crystal & system & method & remark & energy relative to the wurtzite phase [meV per formula unit] \\
\hline
rock salt Al0.67Sc0.33N with Zn on 2.08% of the cation sites and Hf on 2.08% of the cation sites & stress-free, one quasi-random Al30Sc16HfZnN48 cell & r²SCAN & the same calculation in r2SCAN+rVV10 missed its lab check & 151.7 \\
B1-phase GaN with Li occupying 4.17% and Nb occupying 4.17% of cation sites & stress-free, one quasi-random Ga44Li2Nb2N48 cell & HSE06 on r2SCAN+rVV10 geometries & the same calculation in r2SCAN+rVV10 missed its lab check & 801.8 \\
B1-phase GaN with Ca occupying 25% and Ge occupying 25% of cation sites & stress-free, one quasi-random Ga24Ca12Ge12N48 cell & r2SCAN+rVV10 & this method missed its lab check & 433.2 \\
sphalerite-type AlN with Li and Si occupying 8.33% and 16.7% of the cation sublattice, respectively & stress-free, one quasi-random Al36Si8Li4N48 cell & PBEsol & not checked against measurements & 79.9 \\
rocksalt-structured Zn0.67Mg0.33O with substitutional Be at a cation fraction of 4.17% & stress-free, one quasi-random Zn30Mg16Be2O48 cell & HSE06 on r2SCAN+rVV10 geometries & the same calculation in r2SCAN+rVV10 missed its lab check & 143.3 \\
zinc blende GaN with As on 4.17% of the anion sites & stress-free, Ga48N46As2 cell & r²SCAN & not checked against measurements & 14.4 \\
rock salt Zn0.67Mg0.33O with S on 4.17% of the anion sites & stress-free, one quasi-random Zn32Mg16O46S2 cell & r²SCAN & the same calculation in r2SCAN+rVV10 missed its lab check & 111.9 \\
(Sr, Ti) co-doped layered hexagonal AlN with 8.33% Sr and 8.33% Ti on the cation sites, layers held flat & stress-free, one quasi-random Al40Sr4Ti4N48 cell & r2SCAN+rVV10 & not checked against measurements & 263.2 \\
B1-phase Al0.67Sc0.33N with Zn occupying 2.08% and Ti occupying 2.08% of cation sites & stress-free, one quasi-random Al30Sc16TiZnN48 cell & LDA & the same calculation in r2SCAN+rVV10 missed its lab check & 5.1 \\
indium-doped rocksalt Zn0.67Mg0.33O, dopant site fraction 12.5%, compensating cation-vacancy site fraction 6.25% & stress-free, one quasi-random Zn23Mg16In6O48 cell & HSE06 on r2SCAN+rVV10 geometries & the same calculation in r2SCAN+rVV10 missed its lab check & 7.7 \\
sphalerite-type AlN with Be and Ti occupying 16.7% and 16.7% of the cation sublattice, respectively & stress-free, one quasi-random Al32Be8Ti8N48 cell & HSE06 on r2SCAN+rVV10 geometries & not checked against measurements & 47.1 \\
sphalerite-type GaN with Mg and Mo occupying 12.5% and 4.17% of the cation sublattice, respectively & stress-free, one quasi-random Ga40Mg6Mo2N48 cell & r²SCAN & not checked against measurements & 18.5 \\